DFT results

B2NP(110) surface (Pmc2_1), film thickness 7.5 Å; SCAN (remark: doubtful: it includes the strain energy of another functional's geometry); surface energy σ 0.51 J/m2
LaPdAg2In4 (R-3m), neutral In vacancy (4-fold site), 32-atom cell; r²SCAN; density of states within about 0.4 eV of the Fermi energy 0.428 states/eV per atom
PtCuAl(110) surface (F-43m), film thickness 4.1 Å; HSE; work function 4.54 eV
CaMg2Pt (Pnma), neutral Ca monovacancy (V_Ca), 32-atom supercell, elemental reference states; GGA-PBEsol; defect formation energy 2.21 eV
Sr2FeReO6 (I4/m), (100) surface, 5.5 Å film; GGA-PBEsol (remark: doubtful); work function 3.77 eV
Rb2AgFeF6 (Fm-3m), Hg substitutional on Ag (Hg_Ag), 1 of 4 replaced; mBEEF (remark: not the ground state; doubtful); calculated widest band gap in the vicinity of the Fermi level 0.338 eV
Hf3CN2 (P4/mmm), neutral N monovacancy (V_N) (site 2 of 3), cell size N_atoms = 48; r²SCAN; mean outward NN displacement Δr around the defect 0.007 Å; maximum host-atom displacement 0.022 Å
HfFe5B2 (Immm), neutral B monovacancy (V_B), cell size N_atoms = 24; GGA-PBEsol; mean outward NN displacement Δr around the defect -0.002 Å; maximum host-atom displacement 0.162 Å
Sr2CdSb2(100) surface (Cmc2_1), film thickness 4.7 Å; HISS; E_vac − E_CBM 3.19 eV
RuZn2Si, film, in (10-10) orientation,, film thickness ~10 Å, plane indexed on the ordered lattice; DFT-LDA (remark: doubtful); density of states within about 0.2 eV of the Fermi energy 0.430 states/eV per atom
Fr2SnI4(100) surface (I4/mmm), film thickness 9.2 Å; MS0 (remark: doubtful: it includes the strain energy of another functional's geometry); surface energy σ 0.09 J/m2
Ba5TaN4F2 (Cm), S substituting for N (4-fold site), 1 in 12; r²SCAN (remark: doubtful); substitution energy E_sub -0.55 eV
TiNi4Au (F-43m), neutral Au vacancy, 24-atom cell; r²SCAN; density of states within about 0.4 eV of the Fermi energy 0.798 states/eV per atom
Fe5Pt4Ni7 (Pmmm), Al substituting for Fe (site 2 of 3), 10% Al; r²SCAN; lattice constant a 3.661 Å; unit-cell edge length b 3.656 Å; c 14.80 Å; mean dopant–neighbour distance over the 12 closest atoms 2.624 Å; volume change per atom 0.124 %
Mg2Cd2S3Te (R3m); MACE-MPA-0 (machine-learned potential); K0 46 GPa
BaCu2In (R-3m), Sn substitutional on In (Sn_In), 1 of 8 replaced; r²SCAN+SOC (remark: doubtful: it includes the strain energy of another functional's geometry); substitution energy E_sub -0.36 eV
CuFeCoGe2 (P2/c); r²SCAN; lattice constant a 3.872 Å; unit-cell edge length b 6.607 Å; c 4.903 Å
HgS (P4_2/mnm), Au substitutional on Hg (Au_Hg), 1 of 16 replaced; r²SCAN; lattice constant a 7.215 Å; c 4.166 Å; mean dopant–neighbour distance over the 4 closest atoms 2.477 Å; volume change per atom -0.837 %
Mn2CoIrNi5 (Cm); MACE-MPA-0 (machine-learned potential); Hill shear modulus 93.53 GPa; VRH Young's modulus 238.7 GPa; max. Γ phonon freq. (computed cell) 238.0 cm-1; ΔH_mix relative to Mn2Co2Ni5 (C2/m) and Mn2Ir2Ni5 (C2/m) -3.478 meV/atom; νH 0.276; longitudinal wave velocity of the polycrystalline aggregate 5.439 km s⁻¹
MgGa2 (I4/mmm), (110) surface, 4.3 Å film; r²SCAN+SOC; surface energy σ 0.60 J/m2
Sc3Au3Zn2Sn (Amm2); optB88-vdW; density of states within about 0.4 eV of the Fermi energy 0.482 states/eV per atom
Pd6Cu2Ge (C2/m), As substitutional on Ge (As_Ge), 1 of 4 replaced; HSE; substitution energy E_sub 0.52 eV
SnPtSe4 (P-3m1), neutral Pt on the Se site (Pt_Se) (next to 3 Sn), cell size N_atoms = 24; optB88-vdW; density of states within about 0.4 eV of the Fermi energy 0.186 states/eV per atom
Ta6VRu (I4/mmm), Ag substitutional on Ru (Ag_Ru), 1 of 4 replaced; MS-PBEl; density of states within about 0.4 eV of the Fermi energy 0.951 states/eV per atom